formula	space group	system	theory	remark	result
AlIr	Pm3̄m	vacancy-mediated silicon diffusion, on the Al sublattice, in a pair with one Al vacancy	r²SCAN	-	QTAIM (Bader) net atomic charge of Si at the saddle point 1.22 e; μ(Si) at the transition state 0 Bohr magnetons; defect relaxation volume in the saddle-point configuration -0.6 Å³; closest Si-Ir contact in the saddle-point configuration 2.51 Å; closest Si-Al contact in the saddle-point configuration 2.98 Å
Si₀.₅Ge₀.₅(100)-p(2×2) (clean, asymmetric-dimer model)	-	surface Si atom (bonded to Si and Ge, and to O of the adsorbate; 0.6 Å below the adsorbate-free surface's top heavy atom) beside reacted O3 (split into 3 × O (on Si)), surface coverage 0.82 nm⁻²	r²SCAN on r²SCAN+rVV10 geometries	one random arrangement of the alloy; other products may be lower	ground-state QTAIM charge of Si 0.83 e
Si(111)-2×2 with adatoms plus rest atoms, clean	-	surface Si atom (bonded to 4 Si; 1.0 Å below the adsorbate-free surface's top heavy atom) beside reacted AlMe2Cl (split into CH3AlCl (on Si) and CH3 (on Si)), surface coverage 0.65 nm⁻²	r²SCAN on r²SCAN+rVV10 geometries	the real surface's full reconstruction is left out; other products may be lower	ground-state QTAIM charge of Si -0.04 e; Bader charge on Si in the core-hole state, including the charge of the hole -1.10 e
zinc-blende GaAs	F-43m	Si on As's site next to Te on As's site, charge 0, atom: Si with 4 Ga at 2.36 to 2.38 Å, part of the defect	r²SCAN	-	Si Bader charge q (ground state) -0.08 e
hydroxylated wz-ZnO(0001) (5.6 μ-OH nm⁻²)	-	Si atom (bonded to 3 H and Si) of intact adsorbed Si2H6, surface coverage 0.92 nm⁻²	r²SCAN on r²SCAN+rVV10 geometries	the slab has an unscreened polarization field; at best metastable, as a reacted form is lower; a bond of the surface opens	ground-state QTAIM charge of Si 1.49 e; Bader charge on Si in the core-hole state, including the charge of the hole 0.85 e; core-hole-induced increase in the adsorbate's Bader electron count (overestimates CT) 0.25
pristine β-Si₃N₄(101̄0)	-	Si atom (bonded to 4 Cl) of intact adsorbed SiCl4, surface coverage 0.76 nm⁻²	r²SCAN on r²SCAN+rVV10 geometries	at best metastable, as a reacted form is lower; less sure, as electrons probably drifted into a level that the hole pulls down	Bader charge on Si in the core-hole state, including the charge of the hole 2.25 e; core-hole-induced increase in the adsorbate's Bader electron count (overestimates CT) 0.22
amorphous SiO2 between Pt(111) electrodes	-	Si atom (bonded to 4 O at 1.59 to 1.66 Å; 5.0 Å into the amorphous SiO2 from the electrode's outer plane) in a stack	r²SCAN	one small model of the interface; the stack has a lower, rebuilt form	ground-state QTAIM charge of Si 3.33 e; occupancy gain of the atom carrying the core hole (states within about ±1 eV of E_F) 0.00
hexagonal BN	-	substitutional aluminum impurity at the boron site neighboring a substitutional silicon impurity at the boron site, at the measured lattice, charge -1, atom: Si with 3 N at 1.72 to 1.76 Å and 1 B at 2.13 Å, part of the defect	r²SCAN	-	Si Bader charge q (ground state) 2.25 e
α-cristobalite SiO2(101) with 4.9 single silanols per nm²	-	Si atom (in C3H9ClSbSeSi; bonded to 3 C and Se) of the adsorbed product of the step O-SbCl2* + Se(SiMe3)2 → O-SbCl(Se(SiMe3))* + SiMe3Cl (earlier: SbCl3 binds at O-H and loses Cl as HCl), coverage 0.61 per nm²	r²SCAN on r²SCAN+rVV10 geometries	the product may have lower forms; less sure, as electrons probably drifted into a level that the hole pulls down	Bader charge on Si in the core-hole state, including the charge of the hole 1.56 e; core-hole-induced increase in the adsorbate's Bader electron count (overestimates CT) 0.09
metal-insulator-metal stack (amorphous SiO₂, TiN(001) electrodes, O excess of 1.7 atoms/nm²)	-	Si atom (bonded to 2 O at 1.66 to 1.76 Å, 1 N at 1.93 Å and 1 Ti at 2.56 Å; 2.9 Å from the defect's centre; 2.0 Å into the amorphous SiO2 from the electrode's outer plane) at H on O's site (2.0 Å into the amorphous SiO2 from the electrode's outer plane) in a stack	r²SCAN	one small model of the interface	ground-state QTAIM charge of Si 1.91 e; occupancy gain of the atom carrying the core hole (states within about ±1 eV of E_F) 0.04
additional silicon atom in the amorphous W₅₀Si₂₀N₃₀ matrix	-	initial guess: largest voids, structure relaxed, mean across sites	r²SCAN	a learned potential made the glass	Bader charge of Si at the transition state of the easiest hop 0.64 e; volume enclosed by the zero-flux surfaces around Si at the lowest-barrier hop's saddle point 11.6 Å³; magnetic moment of Si at the easiest hop's saddle 0 Bohr magnetons; first-neighbor distance of Si at the saddle of the hop with the lowest activation energy 2.08 Å
bare monoclinic HfO2(001)	-	Si atom (bonded to 4 F, and to O of the surface) of intact adsorbed SiF4, coverage 0.95 per nm²	r²SCAN on r²SCAN+rVV10 geometries	the surface is metastable, as it has a lower form; at best metastable, as a reacted form is lower; a bond of the surface opens	ground-state QTAIM charge of Si 3.26 e; Bader charge on Si in the core-hole state, including the charge of the hole 3.52 e; core-hole-induced increase in the adsorbate's Bader electron count (overestimates CT) 0.33
pristine Rh(111)	-	Si atom (bonded to C and 3 Cl) of intact adsorbed SiMeCl3, surface coverage 1.01 nm⁻²	r²SCAN on r²SCAN+rVV10 geometries	at best metastable, as a reacted form is lower	ground-state QTAIM charge of Si 2.83 e; Bader charge on Si in the core-hole state, including the charge of the hole 1.91 e; core-hole-induced increase in the adsorbate's Bader electron count (overestimates CT) 0.67
4H-CSi	-	substitutional arsenic impurity at the silicon site neighboring a substitutional fluorine impurity at the carbon site, 4H, charge 0, sites Si[4 C, 1.89–1.90 Å] and C[4 Si, 1.89 Å]	r²SCAN	-	Bader partial charge q on one silicon atom lying 2.2 Å from the defect center 2.29 e; Bader partial charge q on one carbon atom lying 2.4 Å from the defect center -2.30 e; Bader partial charge q on one silicon atom lying 2.4 Å from the defect center 2.85 e; Bader partial charge q on one silicon atom lying 2.5 Å from the defect center 1.87 e; Bader partial charge q on one carbon atom lying 2.7 Å from the defect center -2.31 e; Bader partial charge q on one carbon atom lying 2.8 Å from the defect center -2.64 e
bare Ta(110)	-	Si atom (in C4H12NSi; bonded to N and 2 C, and to 3 Ta of the surface) of reacted SiMe2(NMe2)2 (split into C4H12NSi (on Ta), C2H5N (on Ta) and H (on Ta)), coverage 0.81 per nm²	r²SCAN on r²SCAN+rVV10 geometries	other products may be lower	ground-state QTAIM charge of Si 1.56 e; Bader charge on Si in the core-hole state, including the charge of the hole 0.89 e; core-hole-induced increase in the adsorbate's Bader electron count (overestimates CT) 0.89